DFT results

- CaAgZn (Pnma): r2SCAN formation enthalpy -0.30 eV per atom
- RuRh8 (I4/mmm): r2SCAN formation enthalpy 0.00 eV per atom
- Ge2TeSe (R-3m): r2SCAN formation enthalpy -0.06 eV per atom
- VO2 (C2): HSE06 formation enthalpy -2.60 eV per atom [measured: V2O4 (alpha, P21/c): formation enthalpy -1427.2 kJ/mol (298 K)]
- CuTl2P (R3m): optB86b-vdW formation enthalpy -0.02 eV per atom
- Ti4Al (Imma): r2SCAN formation enthalpy -0.19 eV per atom
- ZrSnTe4 (Cmc21): optB86b-vdW formation enthalpy -0.55 eV per atom
- CdBeO2 (I-42d): r2SCAN formation enthalpy -2.01 eV per atom
- ScInF6 (R-3): r2SCAN formation enthalpy -3.53 eV per atom
- YBiTe3 (R3m): HSE06+D3 formation enthalpy -0.95 eV per atom
- BaCuSn2 (Cmcm): LDA formation enthalpy -0.50 eV per atom
- KNa8In4 (I4/mmm): r2SCAN formation enthalpy -0.14 eV per atom
- Ca5Mo2N7 (P-1): r2SCAN formation enthalpy -1.18 eV per atom
- grumiplucite (Bi2HgS4): r2SCAN+rVV10 formation enthalpy -0.40 eV per atom
- Mg4TeSe3 (Pmn21): r2SCAN+rVV10 formation enthalpy -1.34 eV per atom
- Ba4Sc3O10 (I4/mmm): r2SCAN formation enthalpy -3.03 eV per atom
- Tl3O4 (Fd-3m): r2SCAN formation enthalpy -0.74 eV per atom
- Pd5Si (C2/m): r2SCAN formation enthalpy -0.41 eV per atom
- In2SnTe (I-42d): r2SCAN+rVV10 formation enthalpy -0.20 eV per atom
- LiNb2O5 (P-1): r2SCAN formation enthalpy -2.74 eV per atom
- V2RuGe (Ama2): r2SCAN formation enthalpy -0.45 eV per atom
- CrTi2Te4 (C2/m): r2SCAN formation enthalpy -0.74 eV per atom
- In4AsP3 (Amm2): r2SCAN formation enthalpy -0.38 eV per atom
- Na2InAlTe4 (I-4): r2SCAN formation enthalpy -0.80 eV per atom